Calculated properties

When Ni6CuIn5 in No. 187 is calculated with r2SCAN+rVV10, the density of states within about 0.4 eV of the Fermi energy is 0.527 states/eV per atom.